First-principles data

r²SCAN predicts that SrCaS2O8 (space group P-3m1) has a density of states effective mass for electrons of 0.70 m₀, a 300 K effective density of conduction-band states NC of 1.5e+19 per cm³, an energy offset of the second conduction band from the first of 0.99 eV, a hole eff. mass of 2.9 m₀, a hole DOS mass mdh of 4.9 m₀ and a NV (300 K) of 2.7e+20 per cm³.